DFT results

* rhombohedral Mn₂PdNiSb₂ (R3m), +1% equibiaxial strain in (0001): DFT-PBEsol density of states within about 0.2 eV of the Fermi energy 0.270 states/eV per atom, spin polarization ratio near the Fermi energy 78.71 %, maximum site-projected spin moment 3.769 μB, strain energy 1.891 meV per atom, average in-plane stress (σ_xx + σ_yy)/2 (tensile > 0) 1.734 GPa
* Cr3Si-type Nb₃Al: AM05 density of states within about 0.2 eV of the Fermi energy 1.526 states/eV per atom
* BaIn4GeSi2 (P4/mmm): HSEsol density of states within about 0.2 eV of the Fermi energy 0.326 states/eV per atom
* monoclinic TiMnTe₄ (C2/m), under an applied pressure of 2 GPa: r2SCAN+rVV10 density of states within about 0.2 eV of the Fermi energy 0.386 states/eV per atom, spin polarization ratio near the Fermi energy 55.64 %, maximum site-projected spin moment 3.648 μB
* tetragonal Mn₂Co₃Ni₅ (P4/mmm): DFT-r2SCAN density of states within about 0.2 eV of the Fermi energy 0.662 states/eV per atom, spin polarization ratio near the Fermi energy -52.39 %, maximum site-projected spin moment 3.445 μB
* hexagonal Pd₆Ge₂Si (P6̄2m): AM05 density of states within about 0.2 eV of the Fermi energy 0.250 states/eV per atom
* tetragonal Ta₂RuGe₂ (P4/mbm), at the lattice parameters of Hf₂RuGe₂: DFT-PBEsol density of states within about 0.2 eV of the Fermi energy 0.438 states/eV per atom, G_VRH 78.90 GPa, polycrystalline Young's modulus (Hill) 201.8 GPa, elastic stiffness c11 259.1 GPa, elastic stiffness c12 91.98 GPa, elastic stiffness c13 116.1 GPa
* orthorhombic Zr₃Mn₂Cu (Cmmm): DFT-r2SCAN density of states within about 0.2 eV of the Fermi energy 0.795 states/eV per atom